| crystal | symmetry | system | theory | electron affinity [eV] |
|---|---|---|---|---|
| InGa3AsPSb2 | Cm | (010) surface, 4.2 Å film | GGA-PBEsol | 3.8 |
| Al₂Ga₂InAs₅ (112̄0) | R3m, rhombohedral | 6.2-Å-thick slab | GGA-PBE | 4.7 |